Simulation summary

r²SCAN+rVV10 run on Rb2HgO2(001) (I4/mmm) with a BaTiO3(100) (P4mm) overlayer, lattice match 2 finished: interfacial work of separation = 0.705 J/m², shortest interatomic distance across the interface = 1.82 angstrom, interface dipole = 1.81 eV
r²SCAN+rVV10 run on Fdd2 Sr3P4(010) on P42/mnm TiO2(100) finished: interfacial work of separation = 0.768 J/m², shortest interatomic distance across the interface = 2.37 angstrom, interface dipole = -1.99 eV
r²SCAN+rVV10 run on Y3TaO7(100) (C2221) with a Ba3SiO5(112) (I4/mcm) overlayer finished: interfacial work of separation = 1.88 J/m², shortest interatomic distance across the interface = 2.21 angstrom, interface dipole = -1.90 eV
r²SCAN+rVV10 run on P42/mnm MnO2(110) on Pnma YF3(010) finished: interfacial work of separation = 0.825 J/m², shortest interatomic distance across the interface = 1.83 angstrom, interface dipole = 0.667 eV
r²SCAN+rVV10 run on ZnSiN2(010) (Pna21) with a Ta(110) (Im-3m) overlayer, lattice match 2 (remark: this method failed a lab check: work of separation) finished: interfacial work of separation = 3.29 J/m²
r²SCAN+rVV10 run on Pnma Ir2Si(001) on P-6m2 WC(10-11) finished: interfacial work of separation = 4.86 J/m², shortest interatomic distance across the interface = 2.11 angstrom, ΔΦ (film relative to the substrate) = 0.966 eV
r²SCAN+rVV10 run on Y2GeO5(20-1) (C2/c) with a Pd(100) (Fm-3m) overlayer (remark: this method failed a lab check: work of separation) finished: interfacial work of separation = 1.22 J/m²
r²SCAN+rVV10 run on Ti-terminated tetragonal perovskite-structured PbTiO3(100) with a Sn(100) overlayer (remark: this method failed a lab check: a work of adhesion's change between two substrates) finished: interfacial work of separation = 0.580 J/m², adhesion work (no more than twice the surface energy of the metal) = 0.584 J/m², contact angle θ = 90.9 °
r²SCAN+rVV10 run on Mg4Ta2O9(0001) (P-3c1) with a Cu3Au(111) (Pm-3m) overlayer (remark: this method failed a lab check: work of separation) finished: interfacial work of separation = 0.730 J/m²
r²SCAN+rVV10 run on Cmce KO(010) on Fm-3m NaBr(100) finished: interfacial work of separation = 0.259 J/m², shortest interatomic distance across the interface = 2.25 angstrom, interface dipole = -0.484 eV
r²SCAN+rVV10 run on AgCd2GaS4(100) (Pmn21) with a HoRh(100) (Pm-3m) overlayer (remark: this method failed a lab check: work of separation) finished: interfacial work of separation = 2.26 J/m²
r²SCAN+rVV10 run on CoPt(001) (P4/mmm) with an Al(100) (Fm-3m) overlayer finished: interfacial work of separation = 4.31 J/m², shortest interatomic distance across the interface = 2.40 angstrom, ΔΦ (film relative to the substrate) = -0.896 eV